First-principles data

formula	space group	functional	remark	result
P-4m2 InGaP2(112) [zincblende (110)] on P-4m2 InGaSb2(100) [zincblende (110)]	-	r2SCAN+rVV10 with HSE06 band edges	-	VBO (InGaP2 − InGaSb2) -0.666 eV; CBO (InGaP2 − InGaSb2) 1.00 eV
cubic RuS2(100)/kesterite-type Cu2ZnSnS4(100) stack	-	r2SCAN+rVV10	-	work per unit area to separate the interface into two free surfaces 0.978 J/m²; shortest nearest-neighbor distance across the interface 2.28 angstrom; interface dipole potential -0.230 eV
tetragonal Ba2PbO4(001)/B1 MgO(100) stack	-	r2SCAN+rVV10	-	work per unit area to separate the interface into two free surfaces 0.750 J/m²; shortest nearest-neighbor distance across the interface 2.16 angstrom; interface dipole potential -1.61 eV
hexagonal SrIn2P2(0001)/trigonal Ge2Sb2Te5(0001) stack	-	r2SCAN+rVV10	-	work per unit area to separate the interface into two free surfaces 1.01 J/m²; shortest nearest-neighbor distance across the interface 3.28 angstrom; interface dipole potential -0.0240 eV
Er3Si5 on CdTe(001)	-	r2SCAN with HSE06 band edges	this method failed a lab check: a barrier's change between two contacts on one III–V crystal; this method failed a lab check: a barrier's change between two nitrides or other such compounds on Si or Ge; 4f levels left out	n-SBH 0.00867 eV; p-SBH 1.23 eV
Pm-3m ScPd3(100) on I-4 ZnIn2Se4(100)	-	r2SCAN+rVV10 with HSE06 band edges	this method failed a lab check: a barrier's change between two metals on one substrate	n-SBH 0.744 eV; p-SBH 1.07 eV
Pm-3m LuPd(110) on P42/mnm Bi2MgO6(110)	-	r2SCAN+rVV10	-	shortest nearest-neighbor distance across the interface 2.04 angstrom; interface dipole potential -3.20 eV
face-centered cubic Au(111)/hexagonal Ru(10-11) stack	-	r2SCAN+rVV10	-	work per unit area to separate the interface into two free surfaces 3.54 J/m²; shortest nearest-neighbor distance across the interface 2.68 angstrom; contact potential 0.239 eV
trigonal PtSe2(0001)/cubic PbSe(100) stack	-	r2SCAN+rVV10	this method failed a lab check: work of separation	work per unit area to separate the interface into two free surfaces 0.416 J/m²
vertical Bi2Te2S/MoO3 heterostructure of monolayers	-	HSE06 with r2SCAN's spin-orbit shift	unreliable, as it has next to no gap	computed band gap of MoO3 3.04 eV
rhombohedral As(0001)/cubic SrF2(111) stack	-	r2SCAN+rVV10	this method failed a lab check: work of separation	work per unit area to separate the interface into two free surfaces 0.235 J/m²
tetragonal CsAuCl3(112)/bixbyite Gd2O3(110) stack	-	r2SCAN+rVV10	-	work per unit area to separate the interface into two free surfaces 0.407 J/m²; shortest nearest-neighbor distance across the interface 2.65 angstrom; interface dipole potential 0.938 eV
1L-BiOCl/Cu(100) interface	-	r2SCAN+rVV10 with HSE06 band edges	this method failed a lab check: a barrier's change between two contacts, against spectra	p-SBH 3.88 eV
intermetallic BaSrPb6(10-14) surface	R3m	r2SCAN	-	surface formation energy 0.5 J/m²
rhombohedral MoB2(10-11)/monoclinic Zn3Mo2O9(001) stack	-	r2SCAN+rVV10	-	shortest nearest-neighbor distance across the interface 1.48 angstrom
cubic Mg3P2(110) with a cubic CdS(110) overlayer	-	r2SCAN+rVV10 with HSE06 band edges	-	VBO (CdS − Mg3P2) -0.649 eV; CBO (CdS − Mg3P2) -0.770 eV